Simulation summary

an O vacancy near the interface of Si4O5N2 on Si(001), 4.7 Å into the amorphous Si4O5N2 from interface 1, total charge 0, reaction: among the atoms of Si-Si + H2, a step that breaks H-H and forms Si-H and Si-H by HSE (remark: one path at one site in one model; may include a change elsewhere in the stack; not checked against measurements) => ΔE = E_final − E_initial -2.75 eV
Si dangling bond backed by two C and one N near the nitrided SiO2/4H-SiC(11-20) interface, 0.6 Å into the 4H-SiC from interface 1, total charge 0, reaction: Si• + HCl → Si-Cl + H by HSE (remark: one path at one site in one model; the start is hardly a minimum; the reactants have a lower arrangement; the products have a lower arrangement; not checked against measurements) => ΔE = E_final − E_initial -0.42 eV
O vacancy near the o-HfO₂(100)/a-SiO₂ interface, 0.7 Å into the orthorhombic HfO2 from interface 1, total charge 0, reaction: among the atoms of the O vacancy + H2, a step that breaks O-Si and forms Hf-O and Hf-H by HSE (remark: one path at one site in one model; the start was held apart, and is no minimum; not checked against measurements) => ΔE = E_final − E_initial -1.16 eV
near-interface Si dangling bond with three N back-bonds at Si₃N₄ on both polar faces of GaN, 5.1 Å into the amorphous Si3N4 from interface 2, the N face, (000-1), of GaN against Si3N4, total charge 0, reaction: Si• + HF → Si-F + H by r2SCAN+rVV10 (remark: one path at one site in one model; the start was held apart, and is no minimum; the path dips below its start; not checked against measurements) => ΔE = E_final − E_initial -0.33 eV
near-interface regular Al–O bond, a-Al₂O₃ on a-InGaZnO₄, 0.1 Å into the amorphous InGaZnO4 from interface 1, total charge 0, reaction: Al-O + H2 → Al-H + H-O by r2SCAN+rVV10 (remark: one path at one site in one model; the bonds that change differ from those named; not checked against measurements) => ΔE = E_final − E_initial 1.67 eV
Si(001) surface covered with SiO₂, Si dangling bond (backed by three Si, a model of the Pb1 centre) near the interface, 0.6 Å into the Si from interface 2, total charge 0, reaction: Si-H + NH3 → Si-NH2 + H2 by r2SCAN+rVV10 (remark: one path at one site in one model; an end point may not be fully relaxed; the path dips below its start; not checked against measurements) => ΔE = E_final − E_initial -0.71 eV
near-interface Ga dangling bond with three N back-bonds at SiO₂ on both polar faces of GaN, 0.7 Å into the GaN from interface 1, the Ga face, (0001), of GaN against SiO2, total charge 0, reaction: Ga-H + HF → Ga-F + H2 by r2SCAN+rVV10 (remark: one path at one site in one model; the H2 is bound to the site; an end point may not be fully relaxed; the path dips below its end; not checked against measurements) => ΔE = E_final − E_initial -0.65 eV
regular In–O bond near the a-SiO₂/a-InGaZnO₄ interface (model 2), 0.4 Å into the amorphous SiO2 from interface 1, total charge 0, reaction: among the atoms of In-O + H2, a step that breaks H-H and forms In-H and O-H by r2SCAN+rVV10 (remark: one path at one site in one model; not checked against measurements) => ΔE = E_final − E_initial 1.36 eV